DFT results

KBiS2(10-10) surface [No. 164], 10.5 Å thick film by DFT (PBEsol) -> electron affinity 3.48 eV
ZnTa2O6 [Imm2], (100) surface, 8.4 Å film by DFT (PBEsol) -> surface energy 1.13 J/m2
BaV2MoO8 [No. 12] by HSE06 hybrid DFT -> calculated band gap 0.53 eV
Zr5Ag(101) surface [No. 123], 9.2 Å thick film by MEAM (force field) -> surface energy 2.12 J/m2